Relaxed structures from a DFT study of these cases:
- the Cu-H pair (Cu on Ru's site and interstitial H) in Ru (P63/mmc); 96-site supercell
- Cu on Ru's site in Ru (P63/mmc); 96-site supercell
- interstitial H in Ru (P63/mmc); 96-site supercell

They can include metastable forms, forms that only their symmetry keeps from distorting, and reference structures, such as a clean host or a free molecule. Many lattices were held, and may come from another functional. Learned potentials proposed many of the starting structures, and made any amorphous part.

A supercell with Cu in place of Ru and interstitial H (1 Cu, 1 H and 95 Ru atoms), relaxed in r2SCAN:
97
Lattice="10.8325 0 0 -5.4162 9.3812 0 0 0 12.8055" pbc="T T T"
H 0 0.044 0.033
Cu 0 1.61 1.091
Ru 2.725 1.57 1.073
Ru 5.416 1.562 1.067
Ru 8.108 1.57 1.073
Ru -1.359 3.919 1.068
Ru 1.359 3.919 1.068
Ru 4.06 3.909 1.067
Ru 6.773 3.909 1.067
Ru -2.705 6.255 1.068
Ru 0 6.256 1.067
Ru 2.705 6.255 1.068
Ru 5.416 6.251 1.071
Ru -4.036 8.577 1.086
Ru -1.355 8.6 1.067
Ru 1.355 8.6 1.067
Ru 4.036 8.577 1.086
Ru 1.349 0.791 3.221
Ru 4.065 0.785 3.202
Ru 6.767 0.785 3.202
Ru 9.483 0.791 3.221
Ru 0 3.124 3.222
Ru 2.707 3.13 3.197
Ru 5.416 3.129 3.204
Ru 8.125 3.13 3.197
Ru -1.355 5.477 3.202
Ru 1.355 5.477 3.202
Ru 4.062 5.473 3.205
Ru 6.77 5.473 3.205
Ru -2.705 7.816 3.206
Ru 0 7.821 3.202
Ru 2.705 7.816 3.206
Ru 5.416 7.817 3.201
Ru 0 1.566 5.334
Ru 2.71 1.563 5.333
Ru 5.416 1.564 5.339
Ru 8.122 1.563 5.333
Ru -1.353 3.913 5.334
Ru 1.353 3.913 5.334
Ru 4.06 3.907 5.335
Ru 6.773 3.907 5.335
Ru -2.708 6.254 5.339
Ru 0 6.255 5.333
Ru 2.708 6.254 5.339
Ru 5.416 6.257 5.334
Ru -4.059 8.6 5.333
Ru -1.354 8.6 5.333
Ru 1.354 8.6 5.333
Ru 4.059 8.6 5.333
Ru 1.355 0.781 7.469
Ru 4.062 0.781 7.469
Ru 6.771 0.781 7.469
Ru 9.477 0.781 7.469
Ru 0 3.128 7.471
Ru 2.706 3.125 7.469
Ru 5.416 3.125 7.471
Ru 8.127 3.125 7.469
Ru -1.354 5.47 7.47
Ru 1.354 5.47 7.47
Ru 4.063 5.471 7.47
Ru 6.77 5.471 7.47
Ru -2.709 7.817 7.469
Ru 0 7.817 7.469
Ru 2.709 7.817 7.469
Ru 5.416 7.819 7.468
Ru 0 1.568 9.603
Ru 2.713 1.562 9.602
Ru 5.416 1.561 9.602
Ru 8.12 1.562 9.602
Ru -1.354 3.911 9.607
Ru 1.354 3.911 9.607
Ru 4.059 3.905 9.606
Ru 6.774 3.905 9.606
Ru -2.707 6.252 9.601
Ru 0 6.252 9.606
Ru 2.708 6.252 9.601
Ru 5.416 6.253 9.601
Ru -4.057 8.595 9.601
Ru -1.354 8.598 9.605
Ru 1.354 8.598 9.605
Ru 4.057 8.595 9.601
Ru 1.371 0.803 11.708
Ru 4.063 0.783 11.738
Ru 6.769 0.783 11.738
Ru 9.461 0.803 11.708
Ru 0 3.129 11.722
Ru 2.706 3.124 11.745
Ru 5.416 3.126 11.736
Ru 8.126 3.124 11.745
Ru -1.356 5.474 11.739
Ru 1.356 5.474 11.739
Ru 4.064 5.472 11.736
Ru 6.768 5.472 11.736
Ru -2.702 7.812 11.734
Ru 0 7.819 11.736
Ru 2.702 7.812 11.734
Ru 5.416 7.789 11.72

A supercell with Cu in place of Ru and interstitial H (1 Cu, 1 H and 95 Ru atoms), relaxed in r2SCAN:
97
Lattice="10.8325 0 0 -5.4162 9.3812 0 0 0 12.8055" pbc="T T T"
Ru -1.388 3.901 1.042
Ru 1.388 3.901 1.042
Ru 0 6.286 1.047
Cu 0 1.556 1.065
Ru 2.718 1.566 1.066
Ru 5.416 1.565 1.067
Ru 8.114 1.566 1.066
Ru 4.061 3.909 1.066
Ru 6.772 3.909 1.066
Ru -2.715 6.262 1.063
Ru 2.715 6.262 1.063
Ru 5.416 6.257 1.068
Ru -4.057 8.597 1.068
Ru -1.352 8.6 1.067
Ru 1.352 8.6 1.067
Ru 4.057 8.597 1.068
H 0 4.666 2.122
Ru 1.346 0.787 3.216
Ru 4.064 0.782 3.201
Ru 6.768 0.782 3.201
Ru 9.486 0.787 3.216
Ru 0 3.085 3.239
Ru 2.715 3.122 3.199
Ru 5.416 3.129 3.203
Ru 8.118 3.122 3.199
Ru -1.383 5.489 3.223
Ru 1.383 5.489 3.223
Ru 4.061 5.474 3.204
Ru 6.771 5.474 3.204
Ru -2.707 7.814 3.202
Ru 0 7.825 3.207
Ru 2.707 7.814 3.202
Ru 5.416 7.819 3.195
Ru 0 1.556 5.34
Ru 2.71 1.559 5.333
Ru 5.416 1.562 5.338
Ru 8.122 1.559 5.333
Ru -1.357 3.906 5.338
Ru 1.357 3.906 5.338
Ru 4.06 3.904 5.335
Ru 6.772 3.904 5.335
Ru -2.711 6.254 5.343
Ru 0 6.256 5.34
Ru 2.711 6.254 5.343
Ru 5.416 6.256 5.334
Ru -4.059 8.597 5.332
Ru -1.354 8.599 5.334
Ru 1.354 8.599 5.334
Ru 4.059 8.597 5.332
Ru 1.355 0.779 7.47
Ru 4.061 0.78 7.47
Ru 6.771 0.78 7.47
Ru 9.477 0.779 7.47
Ru 0 3.124 7.47
Ru 2.706 3.123 7.47
Ru 5.416 3.125 7.47
Ru 8.126 3.123 7.47
Ru -1.355 5.469 7.471
Ru 1.355 5.469 7.471
Ru 4.063 5.471 7.469
Ru 6.77 5.471 7.469
Ru -2.71 7.817 7.47
Ru 0 7.816 7.47
Ru 2.71 7.817 7.47
Ru 5.416 7.819 7.47
Ru 0 1.562 9.606
Ru 2.709 1.561 9.607
Ru 5.416 1.564 9.602
Ru 8.123 1.561 9.607
Ru -1.354 3.91 9.607
Ru 1.354 3.91 9.607
Ru 4.06 3.907 9.605
Ru 6.773 3.907 9.605
Ru -2.709 6.255 9.602
Ru 0 6.255 9.606
Ru 2.709 6.255 9.602
Ru 5.416 6.258 9.605
Ru -4.06 8.6 9.608
Ru -1.355 8.6 9.606
Ru 1.355 8.6 9.606
Ru 4.06 8.6 9.608
Ru 1.347 0.788 11.726
Ru 4.064 0.784 11.738
Ru 6.768 0.784 11.738
Ru 9.486 0.788 11.726
Ru 0 3.114 11.721
Ru 2.712 3.125 11.738
Ru 5.416 3.13 11.735
Ru 8.121 3.125 11.738
Ru -1.36 5.479 11.733
Ru 1.36 5.479 11.733
Ru 4.064 5.476 11.735
Ru 6.769 5.476 11.735
Ru -2.708 7.819 11.738
Ru 0 7.822 11.732
Ru 2.708 7.819 11.738
Ru 5.416 7.821 11.746

A supercell with Cu in place of Ru and interstitial H (1 Cu, 1 H and 95 Ru atoms), relaxed in r2SCAN:
97
Lattice="10.8325 0 0 -5.4162 9.3812 0 0 0 12.8055" pbc="T T T"
Ru 5.386 1.548 1.046
Ru 8.15 1.548 1.044
Ru 6.771 3.944 1.045
Cu 0.006 1.559 1.062
Ru 2.715 1.564 1.067
Ru -1.349 3.92 1.062
Ru 1.356 3.915 1.068
Ru 4.052 3.914 1.064
Ru -2.709 6.255 1.067
Ru -0.001 6.258 1.069
Ru 2.707 6.257 1.069
Ru 5.417 6.257 1.068
Ru -4.059 8.594 1.067
Ru -1.354 8.603 1.067
Ru 1.351 8.591 1.063
Ru 4.058 8.595 1.066
H 6.778 2.353 2.122
Ru 1.345 0.787 3.214
Ru 4.056 0.779 3.206
Ru 6.767 0.75 3.223
Ru 9.496 0.783 3.216
Ru -0.003 3.117 3.212
Ru 2.709 3.128 3.197
Ru 5.388 3.143 3.226
Ru 8.156 3.144 3.217
Ru -1.356 5.473 3.201
Ru 1.354 5.475 3.202
Ru 4.061 5.472 3.205
Ru 6.769 5.482 3.209
Ru -2.706 7.815 3.201
Ru 0.001 7.819 3.204
Ru 2.705 7.816 3.202
Ru 5.415 7.819 3.194
Ru 0.001 1.562 5.334
Ru 2.709 1.56 5.333
Ru 5.412 1.56 5.344
Ru 8.128 1.557 5.336
Ru -1.349 3.911 5.337
Ru 1.352 3.909 5.332
Ru 4.056 3.908 5.341
Ru 6.773 3.911 5.34
Ru -2.709 6.254 5.339
Ru -0.001 6.252 5.333
Ru 2.708 6.253 5.339
Ru 5.416 6.258 5.336
Ru -4.06 8.598 5.331
Ru -1.356 8.598 5.335
Ru 1.355 8.595 5.339
Ru 4.061 8.598 5.331
Ru 1.356 0.779 7.47
Ru 4.061 0.781 7.47
Ru 6.772 0.78 7.47
Ru 9.479 0.779 7.469
Ru 0.001 3.126 7.47
Ru 2.705 3.124 7.471
Ru 5.416 3.126 7.471
Ru 8.129 3.124 7.47
Ru -1.354 5.469 7.47
Ru 1.354 5.469 7.47
Ru 4.062 5.471 7.471
Ru 6.771 5.471 7.47
Ru -2.709 7.817 7.47
Ru 0 7.815 7.47
Ru 2.71 7.816 7.47
Ru 5.417 7.819 7.47
Ru 0.001 1.563 9.604
Ru 2.71 1.561 9.608
Ru 5.416 1.563 9.601
Ru 8.125 1.56 9.607
Ru -1.352 3.911 9.608
Ru 1.353 3.911 9.608
Ru 4.059 3.907 9.607
Ru 6.774 3.908 9.605
Ru -2.708 6.254 9.602
Ru 0 6.253 9.606
Ru 2.708 6.254 9.602
Ru 5.416 6.258 9.606
Ru -4.059 8.599 9.608
Ru -1.355 8.599 9.606
Ru 1.355 8.598 9.607
Ru 4.06 8.599 9.607
Ru 1.346 0.788 11.722
Ru 4.061 0.782 11.733
Ru 6.768 0.778 11.734
Ru 9.491 0.786 11.719
Ru 0.001 3.119 11.724
Ru 2.706 3.129 11.744
Ru 5.412 3.131 11.732
Ru 8.13 3.13 11.739
Ru -1.355 5.476 11.738
Ru 1.355 5.476 11.74
Ru 4.061 5.474 11.736
Ru 6.77 5.478 11.731
Ru -2.707 7.817 11.739
Ru 0 7.818 11.736
Ru 2.707 7.815 11.738
Ru 5.416 7.819 11.745

A supercell with Cu in place of Ru and interstitial H (1 Cu, 1 H and 95 Ru atoms), relaxed in r2SCAN:
97
Lattice="10.8325 0 0 -5.4162 9.3812 0 0 0 12.8055" pbc="T T T"
Cu -0.001 1.563 1.065
Ru 2.718 1.559 1.063
Ru 5.418 1.561 1.065
Ru 8.117 1.564 1.066
Ru -1.362 3.918 1.06
Ru 1.356 3.92 1.063
Ru 4.064 3.91 1.06
Ru 6.771 3.907 1.067
Ru -2.707 6.255 1.066
Ru 0 6.257 1.066
Ru 2.707 6.257 1.065
Ru 5.415 6.255 1.067
Ru -4.058 8.588 1.06
Ru -1.352 8.598 1.066
Ru 1.353 8.599 1.067
Ru 4.058 8.593 1.066
Ru 1.346 0.747 3.192
Ru 4.074 0.778 3.197
Ru 6.769 0.783 3.202
Ru 9.481 0.783 3.209
Ru -0.034 3.137 3.192
Ru 2.736 3.143 3.172
Ru 5.414 3.128 3.203
Ru 8.126 3.129 3.194
Ru -1.356 5.473 3.2
Ru 1.356 5.484 3.197
Ru 4.062 5.47 3.203
Ru 6.77 5.472 3.203
Ru -2.708 7.816 3.2
Ru 0 7.818 3.203
Ru 2.708 7.815 3.202
Ru 5.419 7.819 3.194
H 1.358 2.348 4.256
Ru 5.416 1.563 5.339
Ru 8.126 1.561 5.332
Ru -1.36 3.916 5.336
Ru 4.067 3.912 5.339
Ru 6.774 3.906 5.333
Ru -2.707 6.255 5.337
Ru 0.002 6.254 5.334
Ru 2.708 6.254 5.339
Ru 5.416 6.259 5.333
Ru -4.059 8.591 5.336
Ru -1.353 8.601 5.334
Ru 1.356 8.6 5.333
Ru 4.061 8.602 5.332
Ru -0.025 1.549 5.354
Ru 2.738 1.547 5.356
Ru 1.355 3.943 5.356
Ru 1.354 0.776 7.477
Ru 4.065 0.781 7.476
Ru 6.772 0.784 7.47
Ru 9.476 0.78 7.475
Ru -0.005 3.13 7.477
Ru 2.71 3.128 7.477
Ru 5.417 3.128 7.471
Ru 8.127 3.126 7.471
Ru -1.355 5.472 7.471
Ru 1.354 5.475 7.476
Ru 4.063 5.473 7.471
Ru 6.77 5.472 7.469
Ru -2.709 7.817 7.471
Ru 0 7.818 7.469
Ru 2.711 7.818 7.47
Ru 5.417 7.82 7.471
Ru -0.002 1.563 9.609
Ru 2.71 1.56 9.61
Ru 5.416 1.563 9.601
Ru 8.123 1.561 9.609
Ru -1.354 3.911 9.609
Ru 1.352 3.912 9.61
Ru 4.059 3.907 9.606
Ru 6.773 3.907 9.606
Ru -2.709 6.254 9.601
Ru 0 6.254 9.606
Ru 2.707 6.255 9.601
Ru 5.416 6.257 9.606
Ru -4.06 8.598 9.609
Ru -1.354 8.599 9.606
Ru 1.354 8.6 9.605
Ru 4.059 8.599 9.609
Ru 1.345 0.785 11.726
Ru 4.065 0.781 11.739
Ru 6.767 0.781 11.738
Ru 9.485 0.786 11.727
Ru -0.002 3.117 11.726
Ru 2.707 3.126 11.745
Ru 5.416 3.127 11.736
Ru 8.123 3.126 11.744
Ru -1.357 5.475 11.738
Ru 1.355 5.475 11.739
Ru 4.062 5.472 11.736
Ru 6.769 5.472 11.736
Ru -2.707 7.813 11.738
Ru 0 7.818 11.736
Ru 2.706 7.815 11.738
Ru 5.415 7.817 11.744
